Simulation summary

Calculations on a zinc-site vacancy in wurtzite ZnO [P63mc] (charge -1, spin 1/2, about Cs symmetry, nucleus: Zn with 4 O at 1.96 to 1.98 Å, 4.82 Å from the atom with the most spin, mean of 2 alike) with PBEsol on HSE06 geometries (remark: the sign means little, as η is near 1) yield a CQ(⁶⁷Zn) of 1.82 MHz.